Simulation summary

Task: estimate the LDA result for a sheet of Sb2SeTe2 (space group R3m) (1 layer).
Answer: cleavage energy Ecl 0.40 J/m2

Task: estimate the PBE+D3(BJ) result for a sheet of InTeI (space group P21/c) (2 layers).
Answer: cleavage energy Ecl 0.28 J/m2

Q: What does PET-OMat-S+D3(BJ) (machine-learned potential) give for a sheet of BiSbTe3 (space group P21/m) (2 layers)?
A: The cleavage energy Ecl is 0.40 J/m2.

Q: What does PBE+D3(BJ) give for a 2D slab of SnCuO2 (space group P4mm) (2 layers)?
A: The cleavage energy Ecl is 0.39 J/m2.